{"compound": "NbRe4N3(0001)", "space_group": "P-6m2", "method": "r2SCAN", "specific surface energy [J/m2]": 1.31}
{"compound": "Sc7Ti4N12(11-1)", "space_group": "C2/m", "method": "r2SCAN", "specific surface energy [J/m2]": 1.29}
{"compound": "GdFeCoNi3(011)", "space_group": "Amm2", "method": "r2SCAN", "specific surface energy [J/m2]": 1.82}
{"compound": "Zn3BeB6O13(0001)", "space_group": "R3m", "method": "PBEsol", "remark": "may be polar", "specific surface energy [J/m2]": 1.24}
{"compound": "Mg6SeS5(10-1)", "space_group": "C2/m", "method": "r2SCAN", "specific surface energy [J/m2]": 0.47}
{"compound": "Ni14O15(001)", "space_group": "C2/m", "method": "r2SCAN", "specific surface energy [J/m2]": 1.46}
{"compound": "NaC6", "space_group": "R-3m", "system": "(0001) surface", "method": "r2SCAN", "specific surface energy [J/m2]": 0.15}
{"compound": "ScCu2Si2(112)", "space_group": "I4/mmm", "method": "r2SCAN", "specific surface energy [J/m2]": 1.50}
{"compound": "CdSbAs(110)", "space_group": "Pna2_1", "method": "r2SCAN", "specific surface energy [J/m2]": 0.41}
{"compound": "Cs5TlSc2(BO3)4(101)", "space_group": "P1", "method": "r2SCAN", "specific surface energy [J/m2]": 0.25}
{"compound": "Ca2Mg2Cu3Zn12(10-14)", "space_group": "R-3m", "method": "r2SCAN", "specific surface energy [J/m2]": 1.10}
{"compound": "Sr2AgSb(110)", "space_group": "Fm-3m", "method": "r2SCAN+rVV10", "specific surface energy [J/m2]": 0.68}